Computed values

Crystal & Theory & Remark & Activation barrier from the adsorbed reactant [eV] \\
\hline
bond scission of adsorbed CH$_{2}$CHC(C)O that gives CHCHC(C)O* and H* on ruthenium (10$\bar{1}$5) & RPBE//rev-vdW-DF2 & - & 1.09 \\
loss of the last ligand from Al(N(CH$_{3}$)$_{2}$)* to form Al* and N(CH$_{3}$)$_{2}$* on Mo(110) & rev-vdW-DF2 & this method missed its lab check & 0.55 \\